{"formula": "hexafluoroacetylacetone (enol) adsorbed on hydroxylated α-Al2O3(0001), with 15.3 bridging OH per nm²", "case": "molecular adsorption, coverage 0.73 nm⁻²", "xc": "r2SCAN+rVV10", "remark": "at best metastable, as a reacted form is lower in r2SCAN+rVV10", "net Bader charge on the adsorbate [e]": -0.04, "vacuum level shift on adsorption [eV]": 0.11}